Computed values

## ordered Mg$_{0.25}$Zn$_{0.75}$Te [I$\bar{4}$2m], neutral Zn monovacancy
r²SCAN+rVV10 results
change in net spin moment caused by a single vacancy: 0.00 μB

## MgCd$_{2}$Te$_{3}$ [Cc], neutral Te monovacancy
r²SCAN+rVV10 results
change in net spin moment caused by a single vacancy: 0.00 μB

## Sc6CN2 [C2/m], neutral N vacancy
r²SCAN results
change in net spin moment caused by a single vacancy: 0.77 μB

## La$_{2}$MgPd$_{2}$ [P4/mbm], neutral Pd monovacancy
r²SCAN results
change in net spin moment caused by a single vacancy: 0.00 μB

## AgMgGaSe3 [C2221], neutral Ag vacancy
r²SCAN+rVV10 results
change in net spin moment caused by a single vacancy: 0.00 μB

## Ca5ZnO6 [C2/m], neutral Ca vacancy
r²SCAN+rVV10 results
change in net spin moment caused by a single vacancy: 1.98 μB

## ZnBeSe$_{2}$ [I$\bar{4}$2d], neutral Zn monovacancy
r²SCAN+rVV10 results
change in net spin moment caused by a single vacancy: 1.61 μB

## Ca$_{5}$Al$_{2}$Si$_{3}$O$_{14}$ [P1], neutral O monovacancy
r²SCAN results
change in net spin moment caused by a single vacancy: 0.00 μB

## PtAsBr [P4$_{2}$/mmc], neutral Br monovacancy
r²SCAN results
change in net spin moment caused by a single vacancy: 0.00 μB

## Li$_{7}$O$_{2}$Br$_{2}$Cl [I4/mmm], neutral Li monovacancy
r²SCAN results
change in net spin moment caused by a single vacancy: 1 μB

## 2H-AgInO$_{2}$ [P6$_{3}$/mmc], neutral O monovacancy
r²SCAN results
change in net spin moment caused by a single vacancy: 0.00 μB

## Sr$_{5}$Pt$_{2}$Zn$_{5}$ [C2/m], neutral Zn monovacancy
r²SCAN results
change in net spin moment caused by a single vacancy: 0.00 μB

## SrCu2GeS4 [P3221], neutral Cu vacancy
r²SCAN results
change in net spin moment caused by a single vacancy: 0.00 μB

## AgAlTeS [Cc], neutral Ag vacancy
r²SCAN+rVV10 results
change in net spin moment caused by a single vacancy: 0.00 μB

## Cd$_{2}$ZnSe$_{3}$ [Imm2], neutral Se monovacancy
HSE results
change in net spin moment caused by a single vacancy: 0.00 μB

## Co$_{2}$In$_{2}$GeO$_{8}$ [C2/m], neutral O monovacancy
r²SCAN results
change in net spin moment caused by a single vacancy: 0.00 μB

## ScIn$_{3}$S$_{6}$ [I4$_{1}$/amd], neutral In monovacancy
r²SCAN+rVV10 results
change in net spin moment caused by a single vacancy: 0.99 μB

## Sr4Zr4O11 [Pm], neutral O vacancy
r²SCAN results
change in net spin moment caused by a single vacancy: 0.00 μB

## Ca$_{2}$HfO$_{4}$ [Pbca], neutral O monovacancy
r²SCAN results
change in net spin moment caused by a single vacancy: 0.00 μB

## AgHg2AlTe4 [I-42m], neutral Hg vacancy
r²SCAN+rVV10 results
change in net spin moment caused by a single vacancy: 0.00 μB

## NbPt$_{6}$Cd [P4/mmm], neutral Nb monovacancy
r²SCAN results
change in net spin moment caused by a single vacancy: 0.00 μB

## Sc$_{2}$GaGe [Amm2], neutral Ga monovacancy
r²SCAN results
change in net spin moment caused by a single vacancy: 1.23 μB

## ErZrN$_{2}$ [R$\bar{3}$m], neutral N monovacancy
r²SCAN results
remark: 4f moments left out
change in net spin moment caused by a single vacancy: 0.00 μB

## betaII-Li$_{2}$CoSiO$_{4}$, neutral O monovacancy
r²SCAN+U results
change in net spin moment caused by a single vacancy: 0.00 μB